{"compound": "non-crystalline SiO2 with 4.1 surface OH groups per square nanometer", "system": "MoCl5 adsorbed on a full inhibitor layer of pinacolborane (bound by HBpin + H* → BC6H12O2* + H2; 2.8 per nm²), less one molecule per cell,, A = 1.45 nm², P = 10 Pa", "method": "transition-state theory on r2SCAN+rVV10", "remark": "not checked against measurements; one patch of a glass that a learned potential made; the slab has a lower form; with estimated vibrations", "log10 θ_eq of the intact molecule at 400 °C, neglecting reactions": -8.0}